| Crystal | Space group | Case | Method | Remark | Result |
|---|---|---|---|---|---|
| silicon nitride (Si3N4) | - | N primary knock-on atom (PKA), beta-Si3N4, struck atom on a threefold rotation axis, 3 bonds to Si, box of 182 atoms at 0 K, initial kinetic energy 46.9 eV directed at approx. 3° to [10-10], 6° from the vector to a bonded atom, Si atom 1.7 Å ahead and 0.2 Å off the recoil line, single simulation | PBEsol on r2SCAN geometries | not checked against measurements | stored energy E_stored of the displacement damage after structural relaxation 7.74 eV |
| HZO (HfZrO4) | Pc | Y-W pair (YZr–WHf), polar orthorhombic phase, Hf and Zr in alternate (001) planes, charge -1, spin 1, about C1 symmetry, nucleus: O with 1 W at 2.10 Å, 2 Zr at 2.15 to 2.30 Å and 1 Hf at 2.22 Å, 2.1 Å from the atom with the most spin | r2SCAN on HSE06 geometries | in a test radical the isotropic part was over 25% off the all-electron value | isotropic ¹⁷O HFCC -2.17 MHz; axial component of the ¹⁷O hyperfine tensor, (A∥ − A_iso)/2 1.60 MHz |
| reaction Ni(dmap)2* → Ni(CH3N(CH3)CH2C(CH3)O)(dmap)* + H* on Al/Ni-terminated NiAl(110) precovered with 1.2 dmap per nm² | - | 1.64 nm² cell, dmap: 1-dimethylamino-2-propoxide | harmonic transition-state theory on RPBE//rev-vdW-DF2 | the layer has a lower arrangement that the search missed; the search may have missed a lower arrangement of the layer; may be too fast, as any rise to the separated fragments isn't counted; the reactant is unbound in this method, so this means little | log10(k1/s⁻¹), forward step, T = 200 °C -0.5; log10(k1/s⁻¹), forward step, T = 300 °C 2.0; log10(k1/s⁻¹), forward step, T = 400 °C 3.7 |
| non-crystalline Ga-Zn oxide of metal composition Ga:Zn = 1:1 | - | O atom (bonded to 1 Ga and 3 Zn; 3.82 Å from the defect) at an O vacancy holding one H (charge -1; as H on metal; the missing O was bonded to 2 Ga and 1 Zn; nearest metals Zn at 1.7 Å, Ga at 1.7 Å, Ga at 2.1 Å, Zn at 3.4 Å and Ga at 3.5 Å) | r²SCAN | such values missed their lab check; a learned potential made the glass; metals trap two of the electrons | ¹⁷O C_Q 3.57 MHz; η (EFG) 0.54 |
| clean AlN(10-10) surface | - | surface N atom (bonded to 3 Al, and to Si of the adsorbate; 0.2 Å above the adsorbate-free surface's top heavy atom; one of 2 alike) beside reacted Si2Cl6 (split into Cl4Si2 (on Al and N) and 2 × Cl (on Al)), adsorbed at an areal density of 1.08/nm² | r2SCAN on r2SCAN+rVV10 geometries | other products may be lower | N Bader charge (ground state) -2.35 e; atoms-in-molecules (AIM) charge on N with the core vacancy present and its charge counted -1.77 e |
| bixbyite yttrium oxide | - | yttrium–oxygen divacancy (VY–VO), charge 0, spin 1/2, on the Y site with 6 O at a mean 2.28 Å, about C1 symmetry, nucleus: Y with 6 O at 2.21 to 2.36 Å, 2.34 Å from the atom with the most spin | DD-PBE0 on HSE06 geometries | this charge is never the stable one | spin density integrated over the atom's Voronoi cell -0.007 electrons |
| vacuum-separated ZrO2 (011) slab containing 8 cation planes and constructed from the non-centrosymmetric orthorhombic structure (space group Pca2_1) | - | polarization along c, 1 F⁻ adsorbed on the positive surface and 1 O replaced by F on the negative surface per 38 Å² cell | LDA on r2SCAN+rVV10 geometries | not checked against measurements; the bare film is only metastable | total-energy change from the pristine slab per charge pair introduced at the surfaces, with HF as reactant and H2O as product (negative = exothermic) -3.640 eV |
| acid dissociation [Ce(C3H3O4)(OH)(H2O)6]²⁺ ⇌ [Ce(C3H2O4)(OH)(H2O)4]⁺ + 2 H2O + H⁺ in water | - | ligand, in any protonation state: malonate | PBE0-D3(BJ)/SMD//B3LYP-D4 with 12 explicit outer waters | the same calculation in ωB97M-V/SMD missed its lab check; the method's mean absolute error on like measurements is 2.2 log units | ionisation constant pKa at 25 °C -1.3 |